Computed values

HfMnSi in Pnma / r²SCAN / magnetic moment per atom 0.00 μ_B/atom
Sc2Ni6B in Fm-3m / r²SCAN / atomic volume 11.8 Å3/atom
Sb4Se3S3 in Pmc21 / r²SCAN+rVV10 / ΔEf -0.30 eV per atom
CsZr6C4Bi3 in R-3m, #166 / r²SCAN / bulk modulus 55 GPa
KBa2PCl2 in P6_3/mmc, #194 / r²SCAN+rVV10 / shear modulus of elasticity 14 GPa / tensile modulus 36 GPa
Pd7Al12 in P3m1, #156 / MS2 / atomic volume 16.4 Å3/atom
Sr2RuH6 in Fm-3m, #225, neutral Ru vacancy (V_Ru) / r²SCAN / vacancy-induced change in total magnetic moment 0.00 μB
Pt2CuIn in P4/mmm, (111) surface / RPBE / energy of hydrogen adsorption with the revised Perdew–Burke–Ernzerhof (RPBE) functional -0.46 eV